Calculated properties

With r²SCAN, we obtain for an In atom (bonded to 5 O; 3.38 Å from the defect) at an O vacancy (charge +2; the missing O was bonded to 3 In and 1 Zn; nearest metals In at 2.4 Å, In at 2.4 Å, In at 2.4 Å, Zn at 2.9 Å and In at 3.2 Å) in amorphous 3:1:2 indium-gallium-zinc oxide (remark: such values missed their lab check, which had only other elements; a learned potential made the glass) a quadrupole coupling C_Q of ¹¹⁵In of 158 MHz and a field-gradient asymmetry η of 0.47.
With RPBE//rev-vdW-DF2, we obtain for the surface reaction Mo(NH3)(CO)(ads) → Mo(NH3)(ads) + CO(ads) on Mo/N-terminated β-Mo2N(001) (remark: this method puts whole depositions too far uphill) a reaction energy (each species adsorbed separately) of 0.29 eV.
With r²SCAN+rVV10, we obtain for initially bare α-MoO3(010), after adsorbing 5.4 HF per nm² (1.29 nm² cell) (remark: a rebuilt layer, which a real surface needn't reach; the slab may be too thin) a number of broken back bonds in the cell of 6.
With r²SCAN+rVV10, we obtain for perovskite CaTiO3 with 4 La for Ca and 4 Al for Ti in 8 formula units (one quasi-random cell, stress-free, space group P1, pseudocubic axes a ≤ b ≤ c) (remark: this method missed its lab check; the perovskite cell's tilts and polarity may come from its cation order) a soft-mode frequency along a of 153 cm-1, a soft-mode frequency along b of 210 cm-1, a soft-mode frequency along c of 139 cm-1, a soft-mode share of the ionic permittivity along a of 0.16, a soft-mode share of the ionic permittivity along b of 0.11 and a soft-mode share of the ionic permittivity along c of 0.16.
With rev-vdW-DF2, we obtain for *CH3C(CH)NH2 → *CH3C(CH)NH + *H on CoSi2(111) (Si-terminated) a N-H distance in the transition state (breaking bond) of 1.30 Å, a magnitude of the transition state's imaginary frequency (rigid slab) of 1406 cm-1, a net Bader charge on the adsorbate in the transition state of -0.82 e and a zero-point correction to the forward barrier of -0.19 eV.
Calculations on one H2O molecule in vitreous Si2N2O with r²SCAN on r²SCAN+rVV10 geometries (remark: not checked against measurements; a learned potential made the glass; for the intact gas, which may also react with the glass; in some cells the gas reacts beyond the saddle) yield a barrier to permeation (highest point of the easiest path through the glass, relative to the free gas, median over 5 cells) of 2.96 eV and a barrier to diffusion (highest point of the easiest path through the glass, relative to the lowest site, median over 5 cells) of 3.38 eV.
Calculations on hydroxylated α-Al2O3(0001) (15.3 bridging OH per nm²) with adsorbed ZrCl4 (intact molecule, surface coverage 0.73 nm^-2) with r²SCAN+rVV10 yield a net Bader charge on the adsorbate of -0.16 e and a vacuum level shift on adsorption of 1.98 eV.
With r²SCAN+rVV10, we obtain for the reaction O-H* + Hf(MeCp)2Me2 → O-Hf(MeCp)Me2* + MeCpH (Hf(MeCp)2Me2 = dimethylbis(methylcyclopentadienyl)hafnium) at a full inhibitor layer of butanethiol (bound by BuSH + OH* → C4H9S* + H2O; 3.3 per nm²), less one molecule per cell, on amorphous HfO2 with 6.7 OH/nm² (A = 1.19 nm² per cell) (remark: not checked against measurements; an unconfirmed saddle; one patch of a glass that a learned potential made) a transition-state energy (relative to the separated reactants) of 0.42 eV, an activation barrier (from the adsorbed state) of 1.29 eV and a shift of the transition-state energy by the inhibitor (inhibited less uninhibited surface, each at its best site) of 0.47 eV.
Calculations on the gas-phase dissociative electron attachment e⁻ + Ti(NMe2)2 → Ti(NMe2) + NMe2⁻ with B2GP-PLYP-D3(BJ)//ωB97X-D3(BJ) (remark: not checked against measurements; a ground state's spin is unsure) yield a thermochemical threshold energy at 0 K of 3.16 eV.
With HSE06, we obtain for monoclinic (P21/c) ZrO2 with Ca on 3.12% of the cation sites, compensating vacancies on 1.56% of the O sites and uncompensated vacancies on 3.12% of the O sites (stress-free, one quasi-random Zr31CaO61 cell) (remark: not checked against measurements; only r2SCAN+rVV10 found the lowest electronic state) a mean static permittivity (at fixed strain) of 20.5, a mean optical permittivity of 5.19, a lowest principal static permittivity (at fixed strain) of 16.5, a middle principal static permittivity (at fixed strain) of 20.9 and a highest principal static permittivity (at fixed strain) of 23.9.
With vdW-DF2, we obtain for adsorbed C2H2 on bare Rh(111) (intact molecule, surface coverage 1.01 nm^-2) (remark: the same calculation in r2SCAN+rVV10 missed its lab check) an adsorption energy (negative if bound) of -1.71 eV.
Calculations on chd adsorbed on Ru(0001) precovered with 1.9 C6H6 per nm² (1.59 nm² cell, chd: 1,3-cyclohexadiene) with optB88-vdW//rev-vdW-DF2 (remark: the same calculation in rev-vdW-DF2 missed its lab check on clean surfaces; the clean surface's cell may differ in width) yield a change in adsorption energy from the clean surface (positive if weaker) of 0.62 eV.